At the HSE level, the tin-manganese pair (Sn_Ga–Mn_Ga) in GaN (ground-state structure at each charge state q) (remark: a doubtful electronic state; it may have changed its form; not checked against measurements) shows an ε(+1/0) − E_VBM at -2% biaxial (001) strain of 1.287 eV.

According to HSE, a gold-on-silicon substitution in α-quartz SiO2 (P3_221) (ground-state structure at each charge state q) (remark: the supercell may bias an open shell's anisotropy; depends on the cell's size; it may have changed its form; not checked against measurements) has an ε(0/-1) − E_VBM at -2% biaxial (001) strain of 2.217 eV.